Computed values

With PET-OMat-S (machine-learned potential), we obtain for VZr2N3 in P-3m1 (remark: without LO-TO splitting) a highest optical phonon frequency at Γ of 515 cm⁻¹.